Computed values

Within DFT-HSE06, C on Al's site next to La on Al's site in α-Al2O3 [R-3c] (charge -2, spin 1/2, about C1 symmetry, nucleus: Al with 3 O at 1.80 to 1.88 Å and 1 C at 2.11 Å, 2.11 Å from the atom with the most spin) (remark: the isotropic part lacks core polarization) is found to have a principal ²⁷Al hyperfine value (smallest in size) of 22.6 MHz, a principal ²⁷Al hyperfine value (middle in size) of 23.1 MHz and a principal ²⁷Al hyperfine value (largest in size) of 34.4 MHz. A zirconium–carbon defect pair (Zr<sub>Al</sub>–C<sub>N</sub>) in aluminum nitride (AlN) (charge -1, spin 1/2, about Cs symmetry, nucleus: Al with 1 C at 1.91 Å and 3 N at 1.91 to 1.93 Å, 3.29 Å from the atom with the most spin) was studied in DFT-HSE06 (remark: rough, as it's sensitive to the k-mesh; the isotropic part lacks core polarization), where its principal ²⁷Al hyperfine value (smallest in size) equals 24.7 MHz, its principal ²⁷Al hyperfine value (middle in size) equals 24.8 MHz and its principal ²⁷Al hyperfine value (largest in size) equals 30.3 MHz.